{"formula": "chromium gallium titanium selenide (Cr3GaTiSe8)", "sg": "R3m", "case": "parallel spins", "xc": "M06-SX", "net magnetic moment [μB per atom]": 0.69}
{"formula": "iron platinum antimonide (FePtSb6)", "sg": "C2/m", "xc": "PBEsol", "remark": "doubtful: the gap is so narrow that the bands may be crossed or inverted", "calculated smallest direct gap [eV]": 0.087}
{"formula": "elpasolite Cs2KGaF6", "case": "+3% [001] uniaxial strain", "xc": "HSE06", "volume [Å³ per atom]": 18.9}
{"formula": "silver thallium gallium selenide (Ag3TlGa2Se6)", "sg": "C2/m", "xc": "HSE06", "calculated band gap [eV]": 0.00}